Calculated properties

ordered Hf$_{0.25}$Zr$_{0.75}$Si$_{0.75}$Ge$_{0.25}$ (No. 6) by PBE -> mean distance between the zirconium site and the 7 closest atoms 2.797 Å